Calculated properties

Al on Hf's site next to N on O's site in HfZrO4 [Pc] (polar orthorhombic phase, Hf and Zr in alternate (001) planes, charge +3, spin 1/2, on the O site with 2 Hf and 1 Zr at a mean 2.11 Å, about C1 symmetry, nucleus: Zr with 7 O at 2.05 to 2.32 Å, 3.11 Å from the atom with the most spin) was studied in PBEsol on HSE06 geometries (remark: the isotropic part is numerically unsure by about 3 MHz; the isotropic part lacks core polarization), where its isotropic ⁹¹Zr hyperfine coupling a equals -14.6 MHz.

A C–Ga defect pair (C(O)–Ga(Zr)) in monoclinic zirconia (charge 0, spin 1/2, on the O site with 3 Zr at a mean 2.09 Å, about C1 symmetry, nucleus: Zr with 7 O at 2.05 to 2.30 Å and 1 C at 2.76 Å, 2.76 Å from the atom with the most spin) was studied in HSE06 (remark: this charge is never the stable one; the isotropic part is numerically unsure by about 3 MHz; the isotropic part lacks core polarization), where its isotropic ⁹¹Zr hyperfine coupling a equals 11.7 MHz.